| compound | system | method | result |
|---|---|---|---|
| Ga/Lu co-doped rocksalt AlN with 16.7% Ga and 16.7% Lu on the cation sites | stress-free, Al32Ga8Lu8N48 SQS supercell, one configuration | r2SCAN+rVV10 | effective number of nearest neighbors of Al 5.7; mean bond length of aluminum atoms 2.058 Å; effective number of nearest neighbors of Lu 5.9; mean bond length of lutetium atoms 2.229 Å; effective number of nearest neighbors of Ga 5.6; mean bond length of gallium atoms 2.098 Å |
| AlN:Ca,Hf (8.33 and 8.33 cat%, respectively), layered hexagonal structure with the layers fixed flat | epitaxially strained to the (0001) plane of the wurtzite phase at -2% biaxial strain, single Al40Ca4Hf4N48 SQS | r2SCAN+rVV10 | effective number of nearest neighbors of Al 3.2; mean bond length of aluminum atoms 1.795 Å; effective number of nearest neighbors of Ca 4.2; mean bond length of calcium atoms 2.145 Å; effective number of nearest neighbors of Hf 4.1; mean bond length of hafnium atoms 2.010 Å |